optB86b-vdW predicts that the (100) surface of Sc2Cu2In (P4/mbm) (14.3 Å film) has a mean density of states in a window of roughly ±0.2 eV centred on EF of 0.897 states/eV per atom. rVV10 gives ZrPtGe (Pnma) a mean density of states in a window of roughly ±0.4 eV centred on EF of 0.297 states/eV per atom. HSEsol predicts that a (100) slab of RbO2F2 (C2/m) (13.3-Å-thick slab) has a theoretical band gap of 0.0 eV. HSE predicts that a Cr-for-Fe substitution (Cr_Fe) in FeB4 (Pnnm) (1 out of 8) has a mean density of states in a window of roughly ±0.4 eV centred on EF of 0.104 states/eV per atom. r2SCAN+rVV10 gives the (110) surface of Sr3Cu2Ge3 (Cmcm) (7.9 Å film) a theoretical band gap of 0.0 eV. HSE12s gives a (11-20) slab of NiCu5 (P-3m1) (3.8-Å-thick slab) (remark: doubtful) a mean density of states in a window of roughly ±0.2 eV centred on EF of 0.218 states/eV per atom. GGA-PBEsol predicts that Mn5FeCo4 (P4/mmm) has a cell volume per atom of 11 A^3/atom. DD-r2SCANH+SOC gives Sc2InAl2N5 (Imm2) a theoretical largest spacing between adjacent energy levels near the Fermi level of 2.809 eV and a theoretical HOMO-LUMO gap of 2.809 eV. r²SCAN predicts that a Hf-for-Ti substitution (Hf_Ti) (next to 4 Co, 6 Ti and 4 W) in Ti4WCo3 (P4/mmm) (1 out of 16) has a ΔE_sub of 0.4 eV. r²SCAN gives a (110) slab of WPt5Cu4 (P4/mmm) (3.9-Å-thick slab) a surface energy of 2.2 J/m^2. HSE predicts that a (10-11) slab of Ta6Zn7 (R-3m) (12.8-Å-thick slab) has a mean density of states in a window of roughly ±0.2 eV centred on EF of 0.496 states/eV per atom. HSE predicts that a neutral Bi antisite on the Mg site (Bi_Mg) in Mg4Bi3 (I-43d) (28-atom host supercell) has a mean density of states in a window of roughly ±0.4 eV centred on EF of 0.419 states/eV per atom. r²SCAN gives a (100) slab of Li2WO4-IV (C2/c) (9.8-Å-thick slab) a CBM depth below vacuum of 1.8 eV. r²SCAN predicts that K2HfTeO6 (Fm-3m) has an a of 8.008 angstrom. HSE06+D3(BJ) predicts that an isolated sheet of ScHf3Te8 (C2/m) (number of layers: 1) has a theoretical band gap of 0.0 eV. rev-vdW-DF2 gives BaBi2O4 (C2/m) an a of 19.55 angstrom, a lattice constant b of 4.463 angstrom, a unit-cell parameter c of 6.193 angstrom, a crystal density of 7.615 g/cm³, an average nearest-neighbour interatomic distance of 2.171 angstrom and a lattice angle β of the conventional cell of 92.03 degrees. SevenNet-l3i5 (machine-learned potential) gives NbTa4Mo4 (Imm2) a cell volume per atom of 17 A^3/atom. r²SCAN predicts that a Pd-for-Pt substitution (Pd_Pt) in TaPt (P4/nmm) (1 out of 16) has a mean density of states in a window of roughly ±0.4 eV centred on EF of 0.459 states/eV per atom. GGA-PBEsol predicts that a (100) slab of LaCu2GaSn (P4/nmm) (8.7-Å-thick slab) has a theoretical band gap of 0.0 eV. TM gives a (10-10) slab of TaRh3 (P63/mmc) (9.5-Å-thick slab) a theoretical band gap of 0.0 eV. HSE gives the (100) surface of Pd3Ni7 (C2/m) (6.4 Å film) (remark: doubtful) an electron work function of 4.2 eV. HSE predicts that a Ca-for-Nb substitution (Ca_Nb) in cubic Laves phase NbCo2 (1 out of 8) has a mean density of states in a window of roughly ±0.4 eV centred on EF of 0.867 states/eV per atom. r²SCAN predicts that an isolated sheet of TcCl3 (C2/m) (number of layers: 2) has a mean density of states in a window of roughly ±0.2 eV centred on EF of 0.778 states/eV per atom. r2SCAN+SOC predicts that La6CoZn2 (P-62m) has a mean density of states in a window of roughly ±0.4 eV centred on EF of 1.146 states/eV per atom.